DFT results

At the r²SCAN level, Y3ScC2Se2 (P3m1) shows a density of states effective mass for electrons of 0.94 m0, an effective density of states at the conduction band edge at 300 K of 2.3e+19 per cm³, a spacing of the two lowest CBs of 0.37 eV, an effective hole mass of 0.39 m0, a m_h* (DOS) of 0.59 m0 and a N_V (300 K) of 1.1e+19 per cm³.

According to r²SCAN+rVV10, In2DyNaCl6 (R3) has a density of states effective mass for electrons of 0.90 m0, an effective density of states at the conduction band edge at 300 K of 2.1e+19 per cm³, a spacing of the two lowest CBs of 0.34 eV, an effective hole mass of 2.4 m0, a m_h* (DOS) of 7.9 m0 and a N_V (300 K) of 5.6e+20 per cm³.

At the r²SCAN+rVV10 level, C11H9NO2 (P-1) shows a density of states effective mass for electrons of 4.4 m0, an effective density of states at the conduction band edge at 300 K of 2.3e+20 per cm³, a spacing of the two lowest CBs of 0.25 eV, an effective hole mass of 6.3 m0, a m_h* (DOS) of 7.9 m0 and a N_V (300 K) of 5.5e+20 per cm³.

At the r²SCAN level, SnZnMgO4 (Imma) shows a density of states effective mass for electrons of 0.28 m0, an effective density of states at the conduction band edge at 300 K of 3.7e+18 per cm³, a spacing of the two lowest CBs of 2.97 eV, an effective hole mass of 2.3 m0, a m_h* (DOS) of 6.3 m0 and a N_V (300 K) of 3.9e+20 per cm³.

At the r²SCAN+rVV10 level, C10H10N4 (P-1) shows a density of states effective mass for electrons of 4.7 m0, an effective density of states at the conduction band edge at 300 K of 2.6e+20 per cm³, a spacing of the two lowest CBs of 0.26 eV, an effective hole mass of 2.2 m0, a m_h* (DOS) of 4.2 m0 and a N_V (300 K) of 2.1e+20 per cm³.

At the r²SCAN level, Ru2NaCsO8 (C2/m) shows a density of states effective mass for electrons of 8.7 m0, an effective density of states at the conduction band edge at 300 K of 6.4e+20 per cm³, an energy of the next same-spin conduction band above the lowest conduction band of 0.03 eV, an effective hole mass of 26 m0, a m_h* (DOS) of 11 m0 and a N_V (300 K) of 9.2e+20 per cm³.

According to r²SCAN, La3O3Cl (R-3) has a density of states effective mass for electrons of 3.7 m0, an effective density of states at the conduction band edge at 300 K of 1.8e+20 per cm³, an energy of the next same-spin conduction band above the lowest conduction band of 0.03 eV, an effective hole mass of 3.3 m0, a m_h* (DOS) of 4.4 m0 and a N_V (300 K) of 2.4e+20 per cm³.

At the r²SCAN level, RuNaP2O7 (C2) shows a density of states effective mass for electrons of 1.9 m0, an effective density of states at the conduction band edge at 300 K of 6.6e+19 per cm³, an energy of the next same-spin conduction band above the lowest conduction band of 1.92 eV, a separation between E_c↑ and E_c↓ of 1.18 eV, an effective hole mass of 3.3 m0 and a m_h* (DOS) of 2.3 m0.

At the r²SCAN+U level, MnNiEu2O6 double perovskite shows a density of states effective mass for electrons of 5.9 m0, an effective density of states at the conduction band edge at 300 K of 3.6e+20 per cm³, an energy of the next same-spin conduction band above the lowest conduction band of 0.00 eV, a separation between E_c↑ and E_c↓ of 2.60 eV, an effective hole mass of 1.7 m0 and a m_h* (DOS) of 1.1 m0.

According to r²SCAN+U, KNiFe(PO4)2 (P21/c) has a density of states effective mass for electrons of 14 m0, an effective density of states at the conduction band edge at 300 K of 1.3e+21 per cm³, an energy of the next same-spin conduction band above the lowest conduction band of 0.00 eV, a separation between E_c↑ and E_c↓ of 1.50 eV, an effective hole mass of 7.0 m0 and a m_h* (DOS) of 4.5 m0.

According to r²SCAN+rVV10, C10H10F2S2 (P-1) has a density of states effective mass for electrons of 4.6 m0, an effective density of states at the conduction band edge at 300 K of 2.5e+20 per cm³, a spacing of the two lowest CBs of 0.09 eV, an effective hole mass of 12 m0, a m_h* (DOS) of 10 m0 and a N_V (300 K) of 7.9e+20 per cm³.

At the r²SCAN+rVV10 level, C18H20CoN4O6 (P-1) shows a density of states effective mass for electrons of 12 m0, an effective density of states at the conduction band edge at 300 K of 9.8e+20 per cm³, an energy of the next same-spin conduction band above the lowest conduction band of 0.87 eV, a separation between E_c↑ and E_c↓ of 0.86 eV, a m_h* (DOS) of 12 m0 and a N_V (300 K) of 1e+21 per cm³.

At the r²SCAN level, PbSr5O6 (C2/m) shows a density of states effective mass for electrons of 1.7 m0, an effective density of states at the conduction band edge at 300 K of 5.5e+19 per cm³, a spacing of the two lowest CBs of 0.31 eV, an effective hole mass of 2.5 m0, a m_h* (DOS) of 7.1 m0 and a N_V (300 K) of 4.7e+20 per cm³.

At the r²SCAN+rVV10 level, C26H20N2O2S4 (P-1) shows a density of states effective mass for electrons of 9.0 m0, an effective density of states at the conduction band edge at 300 K of 6.8e+20 per cm³, a spacing of the two lowest CBs of 1.26 eV, an effective hole mass of 4.1 m0, a m_h* (DOS) of 5.9 m0 and a N_V (300 K) of 3.6e+20 per cm³.

At the r²SCAN+rVV10 level, C12H8Cl3NO2S (P-1) shows a density of states effective mass for electrons of 5.3 m0, an effective density of states at the conduction band edge at 300 K of 3.1e+20 per cm³, a spacing of the two lowest CBs of 0.00 eV, an effective hole mass of 8.0 m0, a m_h* (DOS) of 9.3 m0 and a N_V (300 K) of 7.1e+20 per cm³.

At the r²SCAN+U+rVV10 level, CoHgCl4 (P-42c) shows a density of states effective mass for electrons of 0.26 m0, an effective density of states at the conduction band edge at 300 K of 3.3e+18 per cm³, an energy of the next same-spin conduction band above the lowest conduction band of 1.01 eV, a separation between E_c↑ and E_c↓ of 0.11 eV, an effective hole mass of 2.3 m0 and a m_h* (DOS) of 2.4 m0.

According to r²SCAN, Ti3AlNaO8 (Cm) has a density of states effective mass for electrons of 5.1 m0, an effective density of states at the conduction band edge at 300 K of 2.9e+20 per cm³, a spacing of the two lowest CBs of 0.24 eV, an effective hole mass of 4.1 m0, a m_h* (DOS) of 5.5 m0 and a N_V (300 K) of 3.2e+20 per cm³.

At the r²SCAN level, ScZn2SbO6 (R3) shows a density of states effective mass for electrons of 0.35 m0, an effective density of states at the conduction band edge at 300 K of 5.1e+18 per cm³, a spacing of the two lowest CBs of 2.13 eV, an effective hole mass of 4.2 m0, a m_h* (DOS) of 8.3 m0 and a N_V (300 K) of 6e+20 per cm³.

According to r²SCAN+rVV10, Sn3O2F2 (Pnma) has a density of states effective mass for electrons of 2.2 m0, an effective density of states at the conduction band edge at 300 K of 8e+19 per cm³, a spacing of the two lowest CBs of 0.00 eV, an effective hole mass of 1.9 m0, a m_h* (DOS) of 4.8 m0 and a N_V (300 K) of 2.6e+20 per cm³.

At the r²SCAN+rVV10 level, C13H13NO3 (P-1) shows a density of states effective mass for electrons of 7.8 m0, an effective density of states at the conduction band edge at 300 K of 5.4e+20 per cm³, a spacing of the two lowest CBs of 0.14 eV, an effective hole mass of 5.0 m0, a m_h* (DOS) of 7.4 m0 and a N_V (300 K) of 5.1e+20 per cm³.

According to r²SCAN+U, InFeSr2O5 (Cmc2_1) has a density of states effective mass for electrons of 4.6 m0, an effective density of states at the conduction band edge at 300 K of 2.4e+20 per cm³, an energy of the next same-spin conduction band above the lowest conduction band of 0.00 eV, an effective hole mass of 5.3 m0, a m_h* (DOS) of 8.4 m0 and a N_V (300 K) of 6.1e+20 per cm³.

According to r²SCAN, Cr4BiAgO14 (I4) has a density of states effective mass for electrons of 14 m0, an effective density of states at the conduction band edge at 300 K of 1.2e+21 per cm³, a spacing of the two lowest CBs of 0.00 eV, an effective hole mass of 48 m0, a m_h* (DOS) of 26 m0 and a N_V (300 K) of 3.4e+21 per cm³.

According to r²SCAN, Pb2Mg2RbCs3 (Pm) has a density of states effective mass for electrons of 0.15 m0, an effective density of states at the conduction band edge at 300 K of 1.5e+18 per cm³, a spacing of the two lowest CBs of 0.17 eV, an effective hole mass of 2.5 m0, a m_h* (DOS) of 6.4 m0 and a N_V (300 K) of 4e+20 per cm³.

At the r²SCAN+U level, V(PO4)F (P-1) shows a density of states effective mass for electrons of 2.7 m0, an effective density of states at the conduction band edge at 300 K of 1.1e+20 per cm³, an energy of the next same-spin conduction band above the lowest conduction band of 0.02 eV, a separation between E_c↑ and E_c↓ of 0.87 eV, an effective hole mass of 9.4 m0 and a m_h* (DOS) of 8.1 m0.